AbbA BccB bilayer of GaSe-type In<sub>2</sub>SeTe with an Te/Te interface, atomic planes Se-In-In-Te-Te-In-In-Se from the bottom, anion positions in capital letters, lowest atomic plane first / optB86b-vdW (remark: not checked against measurements) / dipole potential step (upper vacuum relative to lower vacuum): -37.6 mV / interlayer shear frequency ω<sub>S</sub> in the rigid-layer model: 12.4 cm^-1 / interlayer breathing frequency ω<sub>LB</sub> in the rigid-layer model: 21.3 cm^-1 / average electrostatic potential at the top-layer atoms relative to the bottom-layer atoms: -37.5 mV
(101)-oriented alpha-cristobalite SiO<sub>2</sub> with 4.9 Q3 Si-OH surface sites per nm², band of the symmetric Al-C stretch of CH3 bonded to Al (one mode per cell) at the reacting site after the step O-SiMe3* + AlMe3 → O-AlMe2* + SiMe4 (earlier: SiMe3(NMe2) binds at O-H and loses NMe2 as HNMe2), computational cell 1.6 nm² in area / GGA-PBEsol (remark: such values missed their lab check in r2SCAN+rVV10; the product may have lower forms; less sure, as it couples to atoms that were held) / wave number (harmonic): 531 cm^-1
cubic ZrC (Fm-3m), interstitial F, F on the C site with the host atom pushed off it, p(HF) = p(H<sub>2</sub>) = 1 bar, assuming no compound formation / r²SCAN (remark: not checked against measurements) / log₁₀ solubility of F (F/host atomic ratio) at 100 °C: -28.4 / log₁₀ solubility of F (F/host atomic ratio) at 400 °C: -17.2 / log₁₀ solubility of F (F/host atomic ratio) at 800 °C: -11.9
Al(111) (clean surface), F atom (bonded to W; F-W 1.87 Å) of intact adsorbed WF6, θ = 0.91 nm⁻² / PBEsol ΔSCF on r2SCAN+rVV10 geometries (remark: its lab check passed, but had no case like this; partly dissociated, with a bond stretched by over 18%; at best metastable, as a reacted form is lower) / F 1s core-level binding energy relative to E<sub>F</sub> (calibrated against one experimental peak): 684.23 eV